PET-OMAD-S (machine-learned potential) run on Sr2MgCd3In2Sn2 (C2) finished: GH = 20.96 GPa, E_Hill = 54.06 GPa, frequency of the highest optical mode at Γ in the computed cell = 218.9 cm⁻¹, alloy formation enthalpy from the I4mm parent compounds SrMg₂InSn and SrCd₂InSn = -6.605 meV/atom, Poisson's ratio (Voigt–Reuss–Hill average) = 0.290, longitudinal wave velocity of the polycrystalline aggregate = 3.374 km/s
PET-OMAD-S (machine-learned potential) run on Au4 Pd1 Sc1 (No. 12) finished: GH = 44.10 GPa, E_Hill = 121.0 GPa, Poisson's ratio (Voigt–Reuss–Hill average) = 0.371, longitudinal wave velocity of the polycrystalline aggregate = 3.724 km/s, shear sound speed (polycrystalline) = 1.685 km/s, Debye temperature from elastic constants = 221.1 K
PET-OMAD-S+D3(BJ) (machine-learned potential) run on Cs1 Rb1 S2 (No. 26) finished: GH = 11.99 GPa, E_Hill = 30.36 GPa, Poisson's ratio (Voigt–Reuss–Hill average) = 0.266, longitudinal wave velocity of the polycrystalline aggregate = 3.034 km/s, shear sound speed (polycrystalline) = 1.714 km/s, Debye temperature from elastic constants = 185.3 K
SevenNet-l3i5 (machine-learned potential) run on Co3 Pt1 Sc2 (No. 166) finished: GH = 45.61 GPa, E_Hill = 124.4 GPa, elastic stiffness coefficient c11 = 234.9 GPa, elastic stiffness coefficient c12 = 124.4 GPa, elastic stiffness coefficient c13 = 116.9 GPa, elastic stiffness coefficient c33 = 191.1 GPa
PET-OMat-S (machine-learned potential) run on CaPdP (P63/mmc) finished: GH = 27.53 GPa, E_Hill = 73.81 GPa, elastic stiffness coefficient c11 = 148.0 GPa, elastic stiffness coefficient c12 = 102.6 GPa, elastic stiffness coefficient c13 = 41.24 GPa, elastic stiffness coefficient c33 = 86.50 GPa
DFT (PBEsol) run on Mg4 Ni1 Rh1 (No. 97) finished: GH = 32.11 GPa, E_Hill = 83.21 GPa, elastic stiffness coefficient c11 = 98.30 GPa, elastic stiffness coefficient c12 = 67.84 GPa, elastic stiffness coefficient c13 = 39.21 GPa, elastic stiffness coefficient c33 = 121.6 GPa
SevenNet-0 (machine-learned potential) run on Ca2SiF8 (C2/m) finished: GH = 22.57 GPa, E_Hill = 60.20 GPa, Poisson's ratio (Voigt–Reuss–Hill average) = 0.334, longitudinal wave velocity of the polycrystalline aggregate = 5.427 km/s, shear sound speed (polycrystalline) = 2.712 km/s, Debye temperature from elastic constants = 387.2 K
PET-OMat-S (machine-learned potential) run on HfFeGa5 (P4/mmm) finished: GH = 55.58 GPa, E_Hill = 142.5 GPa, elastic stiffness coefficient c11 = 190.0 GPa, elastic stiffness coefficient c12 = 54.05 GPa, elastic stiffness coefficient c13 = 77.39 GPa, elastic stiffness coefficient c33 = 181.4 GPa
PET-OMAD-S (machine-learned potential) run on C4 Ge1 Pb1 Si3 Sn1 (No. 1) finished: GH = 88.91 GPa, E_Hill = 219.3 GPa, frequency of the highest optical mode at Γ in the computed cell = 765.1 cm⁻¹, alloy formation enthalpy from the I4̄ parent compounds GeSi₄C₄Sn and GePb₄C₄Sn = 25.07 meV/atom, Poisson's ratio (Voigt–Reuss–Hill average) = 0.233, longitudinal wave velocity of the polycrystalline aggregate = 6.478 km/s
r2SCAN meta-GGA run on Si7 Sn1 (No. 25) finished: GH = 60.78 GPa, E_Hill = 148.0 GPa, Poisson's ratio (Voigt–Reuss–Hill average) = 0.218, Vickers hardness (empirical model) = 9.178 GPa, longitudinal wave velocity of the polycrystalline aggregate = 7.467 km/s
PET-MAD-S 1.6 (machine-learned potential) run on Cd2 Se7 Zn5 (No. 160) finished: GH = 23.62 GPa, E_Hill = 62.11 GPa, elastic stiffness coefficient c11 = 87.42 GPa, elastic stiffness coefficient c12 = 40.69 GPa, elastic stiffness coefficient c13 = 34.59 GPa, elastic stiffness coefficient c33 = 109.9 GPa
DFT (PBEsol) run on Al3 Ca3 Pt1 Sn2 (No. 189) finished: GH = 43.24 GPa, E_Hill = 106.5 GPa, elastic stiffness coefficient c11 = 105.8 GPa, elastic stiffness coefficient c12 = 37.61 GPa, elastic stiffness coefficient c13 = 47.59 GPa, elastic stiffness coefficient c33 = 122.8 GPa
PET-OMAD-S (machine-learned potential) run on Sc6ZnGeN8 (P-42m) finished: GH = 45.00 GPa, E_Hill = 122.2 GPa, elastic stiffness coefficient c11 = 185.7 GPa, elastic stiffness coefficient c12 = 123.5 GPa, elastic stiffness coefficient c13 = 124.4 GPa, elastic stiffness coefficient c33 = 179.1 GPa
MACE-MPA-0 (machine-learned potential) run on Hg1 Mg2 S4 Zn1 (No. 121) finished: GH = 21.00 GPa, E_Hill = 56.20 GPa, elastic stiffness coefficient c11 = 73.99 GPa, elastic stiffness coefficient c12 = 51.27 GPa, elastic stiffness coefficient c13 = 49.50 GPa, elastic stiffness coefficient c33 = 72.06 GPa
PET-OMAD-S (machine-learned potential) run on Al1 Cu3 (No. 194) finished: GH = 53.93 GPa, E_Hill = 142.4 GPa, relative energy vs. the Fm3̄m polymorph = -22.52 meV/atom, Poisson's ratio (Voigt–Reuss–Hill average) = 0.321, longitudinal wave velocity of the polycrystalline aggregate = 5.199 km/s, shear sound speed (polycrystalline) = 2.672 km/s [observed: Al1 Cu3 (bcc, Im-3m): Young's modulus = 81.4 GPa (polycrystal, 873 K)]
DFT (PBEsol) run on Al6P2As3Sb (P-4m2) finished: GH = 38.82 GPa, E_Hill = 98.91 GPa, elastic stiffness coefficient c11 = 133.4 GPa, elastic stiffness coefficient c12 = 31.17 GPa, elastic stiffness coefficient c13 = 55.27 GPa
DFT (PBEsol) run on Li2 Pb1 S2 Se2 Sn1 (No. 5) finished: GH = 16.16 GPa, E_Hill = 41.44 GPa, Poisson's ratio (Voigt–Reuss–Hill average) = 0.282, longitudinal wave velocity of the polycrystalline aggregate = 3.255 km/s, shear sound speed (polycrystalline) = 1.794 km/s, Debye temperature from elastic constants = 208.6 K
HSE06 hybrid DFT run on Si7 Sn3 (No. 119) finished: GH = 46.64 GPa, E_Hill = 116.2 GPa, elastic stiffness coefficient c11 = 140.3 GPa, elastic stiffness coefficient c12 = 37.52 GPa, elastic stiffness coefficient c13 = 50.54 GPa, elastic stiffness coefficient c33 = 127.6 GPa
PET-MAD-S 1.6 (machine-learned potential) run on Pt6Cd3Ag (Pm) finished: GH = 46.99 GPa, E_Hill = 128.2 GPa, frequency of the highest optical mode at Γ in the computed cell = 206.5 cm⁻¹, alloy formation enthalpy from the R3̄m parent compounds Pt₃Ag₂ and Pt₃Cd₂ = -6.237 meV/atom, Poisson's ratio (Voigt–Reuss–Hill average) = 0.364, longitudinal wave velocity of the polycrystalline aggregate = 3.672 km/s
PET-OMAD-S (machine-learned potential) run on Cl6 Sn1 Zr1 (No. 148) finished: GH = 10.12 GPa, E_Hill = 24.52 GPa, elastic stiffness coefficient c11 = 26.24 GPa, elastic stiffness coefficient c12 = 2.93 GPa, elastic stiffness coefficient c13 = 10.67 GPa, elastic stiffness coefficient c33 = 29.19 GPa
MACE-MPA-0 (machine-learned potential) run on In1 Pd5 (No. 189) finished: GH = 43.47 GPa, E_Hill = 118.4 GPa, elastic stiffness coefficient c11 = 200.8 GPa, elastic stiffness coefficient c12 = 124.2 GPa, elastic stiffness coefficient c13 = 97.48 GPa, elastic stiffness coefficient c33 = 242.1 GPa
DFT (PBEsol) run on Na3 S1 Se3 Ta1 (No. 160) finished: GH = 3.33 GPa, E_Hill = 8.75 GPa, elastic stiffness coefficient c11 = 11.80 GPa, elastic stiffness coefficient c12 = 4.36 GPa, elastic stiffness coefficient c13 = 7.09 GPa, elastic stiffness coefficient c33 = 10.82 GPa
rVV10 run on MnGe2I6 (C2/m) finished: GH = 9.60 GPa, E_Hill = 24.80 GPa, maximum site-projected spin moment = 4.515 μ_B, Poisson's ratio (Voigt–Reuss–Hill average) = 0.291
r2SCAN meta-GGA run on B2AsP (P-4m2) finished: GH = 154.3 GPa, E_Hill = 348.2 GPa, elastic stiffness coefficient c11 = 377.0 GPa, elastic stiffness coefficient c12 = 20.92 GPa, elastic stiffness coefficient c13 = 71.22 GPa